First-principles data

We ran HSE06 on wurtzite-type GaN with gadolinium substituted on 8.33% of the cation sites (fully relaxed, single Ga44Gd4N48 SQS, single domain) (remark: the same calculation in r2SCAN+rVV10 missed its lab check) and found that its d33 piezoelectric coefficient is 4.4 pm/V, its d31 piezoelectric coefficient is -2.1 pm/V, its d15 piezoelectric coefficient is -3.3 pm/V and its effective thin-film piezoelectric constant d33,f, clamped in plane, along c is 3.06 pm/V.
We ran HSE06 on ZrO2:In (Pca2₁, 12.5% cation-site substitution, 3.12% of O sites vacant for charge balance) (0 GPa, Zr28In4O62 quasirandom supercell, single configuration, single domain, 1-axis on the long axis, 3-axis on the polarization vector as defined from cubic fluorite) (remark: not checked against measurements) and found that its d33 piezoelectric coefficient is -1.9 pm/V, its d31 piezoelectric coefficient is -4.7 pm/V, its d32 piezoelectric coefficient is -2.4 pm/V, its d15 piezoelectric coefficient is -4.5 pm/V, its d24 piezoelectric coefficient is 8.1 pm/V and its effective thin-film piezoelectric constant d33,f, clamped in plane, along c is -3.76 pm/V.
We ran r2SCAN+rVV10 on o-Hf0.25Zr0.75O2 (Pca2₁, polar) with 3.12% of O sites vacant and uncompensated (0 GPa, Zr24Hf8O62 quasirandom supercell, single configuration, single domain, 1-axis on the long axis, 3-axis on the polarization vector as defined from cubic fluorite) (remark: not checked against measurements) and found that its d33 piezoelectric coefficient is -4.2 pm/V, its d31 piezoelectric coefficient is -1.7 pm/V, its d32 piezoelectric coefficient is -2.5 pm/V, its d15 piezoelectric coefficient is -2.6 pm/V, its d24 piezoelectric coefficient is 7.7 pm/V and its effective thin-film piezoelectric constant d33,f, clamped in plane, along c is -5.63 pm/V.
We ran r2SCAN+rVV10 on Li-substituted wurtzite ZnO, 8.33% on cation sites, with 4.17% of O sites vacant to compensate (fully relaxed, single Zn44Li4O46 SQS, single domain) (remark: this method missed its lab check) and found that its d33 piezoelectric coefficient is 14.1 pm/V, its d31 piezoelectric coefficient is -6.8 pm/V, its d15 piezoelectric coefficient is -15.2 pm/V and its effective thin-film piezoelectric constant d33,f, clamped in plane, along c is 7.06 pm/V.
We ran r2SCAN+rVV10 on HfO2:Pr (Pca2₁, 12.5% cation-site substitution, 3.12% of O sites vacant for charge balance) (0 GPa, Hf28Pr4O62 quasirandom supercell, single configuration, single domain, 1-axis on the long axis, 3-axis on the polarization vector as defined from cubic fluorite) (remark: not checked against measurements; the polar phase is strongly distorted) and found that its d33 piezoelectric coefficient is -0.8 pm/V, its d31 piezoelectric coefficient is 0.0 pm/V, its d32 piezoelectric coefficient is -1.2 pm/V, its d15 piezoelectric coefficient is 3.6 pm/V, its d24 piezoelectric coefficient is 8.1 pm/V and its effective thin-film piezoelectric constant d33,f, clamped in plane, along c is -1.22 pm/V.
We ran r2SCAN on wurtzite GaN with 4.17% Zn and 4.17% Hf on the cation sublattice (fully relaxed, single Ga44Zn2Hf2N48 SQS, single domain) (remark: the same calculation in r2SCAN+rVV10 missed its lab check) and found that its d33 piezoelectric coefficient is 3.1 pm/V, its d31 piezoelectric coefficient is -1.5 pm/V, its d15 piezoelectric coefficient is -3.0 pm/V and its effective thin-film piezoelectric constant d33,f, clamped in plane, along c is 2.23 pm/V.
When Hf0.5Zr0.5O2:Yb (Pca2₁, 12.5% cation-site substitution, 3.12% of O sites vacant for charge balance) (0 GPa, Hf14Zr14Yb4O62 quasirandom supercell, single configuration, single domain, 1-axis on the long axis, 3-axis on the polarization vector as defined from cubic fluorite) is calculated with PBEsol (remark: not checked against measurements; functionals disagree widely), the d33 piezoelectric coefficient is -1.1 pm/V and the effective thin-film piezoelectric constant d33,f, clamped in plane, along c is -1.37 pm/V.
We ran LDA on polar orthorhombic (Pca21) Hf0.5Zr0.5O2 with Mn on 3.12% of the cation sites and compensating vacancies on 1.56% of the O sites (stress-free, one quasi-random Zr16Hf15MnO63 cell, single domain, axis 1 the long one and 3 along the polarization as counted from fluorite) (remark: not checked against measurements) and found that its d33 piezoelectric coefficient is -2.7 pm/V, its d31 piezoelectric coefficient is -0.8 pm/V, its d32 piezoelectric coefficient is -2.6 pm/V, its d15 piezoelectric coefficient is -1.6 pm/V, its d24 piezoelectric coefficient is 8.8 pm/V and its effective thin-film piezoelectric constant d33,f, clamped in plane, along c is -3.88 pm/V.